DFT results

one additional O atom incorporated in an amorphous VN matrix, begun with parallel moments, in one cell, at the most stable site, with nearby atoms V 1.96, V 1.98, V 2.01, V 2.10 Å away, without zero-point energy / RPBE on rescaled PBEsol geometries (remark: not checked against measurements; a most stable site has a host atom moved to another place, and a lower one may have been missed; a learned potential made the glass) / solution energy at the most stable site (per atom, from triplet O2 gas) -2.85 eV
one additional O atom incorporated in an amorphous W39Si23N38 matrix, one cell, lowest-energy site, neighbours Si 1.69 Å, Si 1.74 Å, W 2.17 Å, zero-point energy not included / PBEsol on rescaled r2SCAN geometries (remark: not checked against measurements; a learned potential made the glass) / solution energy at the most stable site (per atom, from triplet O2 gas) -4.17 eV
one additional N atom incorporated in an amorphous Ta50C25N25 matrix, averaged over supercells, no ZPE correction / DFT (r2SCAN) (remark: not checked against measurements; a most stable site has a host atom moved to another place, and a lower one may have been missed; a cell of the glass isn't fully settled; a learned potential made the glass) / solution energy at the most stable site (per atom, from N2 gas) -1.93 eV
one additional S atom incorporated in an amorphous WN matrix, averaged over supercells, no ZPE correction / DFT (r2SCAN) (remark: not checked against measurements; the glass itself settled at a site, which makes this unsure; a most stable site has a host atom moved to another place, and a lower one may have been missed; a learned potential made the glass) / solution energy at the most stable site (per atom, from triplet S2 gas) -0.95 eV
one additional H atom incorporated in an amorphous Ru72B28 matrix, single-cell value, strongest binding site, Ru neighbor distances 1.81/1.88/1.93/2.16 Å, w/o ZPE / PBEsol on rescaled r2SCAN geometries (remark: the same calculation in r2SCAN missed its lab check on diffusion barriers; a learned potential made the glass) / solution energy at the most stable site (per atom, from H2 gas) -0.21 eV
one additional N atom incorporated in an amorphous TaC matrix, one cell, deepest site, neighbors: Ta (1.92 Å), Ta (2.05 Å), Ta (2.06 Å), ZPE excluded / RPBE on rescaled r2SCAN geometries (remark: not checked against measurements; a site's energy may be too low, if the glass itself settled; a most stable site has a host atom moved to another place, and a lower one may have been missed; a learned potential made the glass) / solution energy at the most stable site (per atom, from N2 gas) -1.35 eV
one additional O atom incorporated in an amorphous W64B20N16 matrix, single-cell value, strongest binding site, W neighbor distances 2.01/2.04/2.08/2.11 Å, w/o ZPE / RPBE on rescaled r2SCAN geometries (remark: not checked against measurements; a learned potential made the glass) / solution energy at the most stable site (per atom, from triplet O2 gas) -1.84 eV
one additional C atom incorporated in an amorphous Ta75Si25 matrix, averaged over supercells, no ZPE correction / DFT (r2SCAN) (remark: not checked against measurements; the glass itself settled at a site, which makes this unsure; a most stable site has a host atom moved to another place, and a lower one may have been missed; a learned potential made the glass) / solution energy at the most stable site (per atom, from diamond) -1.79 eV
one additional O atom incorporated in an amorphous Mo36Si18N46 matrix, one cell, lowest-energy site, neighbours Si 1.62 Å, Si 1.64 Å, N 2.56 Å, zero-point energy not included / PBEsol on rescaled r2SCAN geometries (remark: not checked against measurements; a most stable site has a host atom moved to another place, and a lower one may have been missed; a learned potential made the glass) / solution energy at the most stable site (per atom, from triplet O2 gas) -3.50 eV
one additional S atom incorporated in an amorphous Ru50Ta50 matrix, in one cell, at the most stable site, with nearby atoms Ru 2.33, Ru 2.39, Ta 2.44, Ta 2.46, Ta 2.48, Ru 2.50, Ta 2.76, Ru 2.82 Å away, without zero-point energy / PBEsol on rescaled r2SCAN geometries (remark: not checked against measurements; a learned potential made the glass) / solution energy at the most stable site (per atom, from triplet S2 gas) -2.36 eV
one additional F atom incorporated in an amorphous Ti47N33O20 matrix, averaged over supercells, no ZPE correction / RPBE on rescaled r2SCAN geometries (remark: not checked against measurements; a site's energy may be too low, if the glass itself settled; a most stable site has a host atom moved to another place, and a lower one may have been missed; the glass itself settled at a site, which makes this unsure; a cell of the glass isn't fully settled; a learned potential made the glass) / solution energy at the most stable site (per atom, from F2 gas) -4.35 eV
an extra F atom in amorphous Hf41Si11N48, in one cell, at the most stable site, with nearby atoms Hf 2.07, Hf 2.18, N 2.77 Å away, without zero-point energy / DFT (r2SCAN) (remark: not checked against measurements; a most stable site has a host atom moved to another place, and a lower one may have been missed; a learned potential made the glass) / solution energy at the most stable site (per atom, from F2 gas) -5.23 eV
one additional C atom incorporated in an amorphous Ti35Al15N50 matrix, in one cell, at the most stable site, with nearby atoms Ti 2.04, Al 2.07, Ti 2.13, Ti 2.14, Ti 2.24, Ti 2.25 Å away, without zero-point energy / RPBE on rescaled r2SCAN geometries (remark: not checked against measurements; a most stable site has a host atom moved to another place, and a lower one may have been missed; a learned potential made the glass) / solution energy at the most stable site (per atom, from diamond) -0.41 eV
one additional C atom incorporated in an amorphous MoN matrix, one cell, ground-state site, nearest neighbors Mo at 2.07, 2.10, 2.13, 2.17, 2.22 and 2.29 Å, without ZPE correction / RPBE on rescaled r2SCAN geometries (remark: not checked against measurements; a learned potential made the glass) / solution energy at the most stable site (per atom, from diamond) -0.05 eV
an extra H atom in amorphous W36Si14N50, in one cell, at the most stable site, with nearby atoms N 1.03, Si 2.31, W 2.59 Å away, without zero-point energy / RPBE on rescaled r2SCAN geometries (remark: not checked against measurements; a learned potential made the glass) / solution energy at the most stable site (per atom, from H2 gas) -0.23 eV
one additional Ar atom incorporated in an amorphous Ti37Al27C36 matrix, in one cell, at the most stable site, with nearby atoms Al 2.62, Ti 2.66, Ti 2.72, Ti 2.80, C 2.81, C 2.97, C 2.97 Å away, without zero-point energy / DFT (r2SCAN) (remark: not checked against measurements; a site's energy may be too low, if the glass itself settled; a most stable site has a host atom moved to another place, and a lower one may have been missed; a learned potential made the glass) / solution energy at the most stable site (per atom, from Ar gas) 3.30 eV